Calculated properties

[r²SCAN] α-Y2Si2O7 in P-1, (01-1) surface, ending in 3 O over O, from the bulk band edges: conduction band minimum below the vacuum level = 2.19 eV
[r2SCAN+rVV10] Cs2TlBr5 in No. 62, (100) slab, top layer a half-occupied layer of Cs, then Cs, 3 Br, 3 Br, a half-occupied layer of Cs and Tl, from the bulk band edges: conduction band minimum below the vacuum level = 3.35 eV
[r²SCAN] beta-molybdenum(VI) oxide, (110) slab, top layer 2 O, then Mo2O3, from the bulk band edges: conduction band minimum below the vacuum level = 5.88 eV [experiment: MoO3 (Pnma): electron affinity = 6.4 eV]
[r²SCAN] Gd3GaO6 in No. 36, (010) slab, top layer 2 O, then O and 3 Gd, from the bulk band edges: conduction band minimum below the vacuum level = 1.90 eV
[HSE06] Ba4TiRu3O12 in No. 166, (10-11) slab, top layer Ti, then Ba, from the bulk band edges: conduction band minimum below the vacuum level = 3.26 eV
[r²SCAN] yttrium fluoride (YF3) in No. 165, (0001) slab, top layer 3 F, then F, from the bulk band edges: conduction band minimum below the vacuum level = 1.01 eV
[r2SCAN+rVV10] Rb4CaBr6 in No. 167, (01-12) slab, top layer a half-occupied layer of Rb, then Br, from the bulk band edges: conduction band minimum below the vacuum level = 0.32 eV
[HSE06] La3BeVS7 in No. 173, (10-10) slab, top layer La, then S, S and BeS, from the bulk band edges: conduction band minimum below the vacuum level = 1.81 eV